crystal  symmetry  case  method  defect formation energy [eV]
YCu3O4  Pm-3n  neutral O interstitial, 32-atom cell, from the pure elements  SevenNet-0 (machine-learned potential)  1.5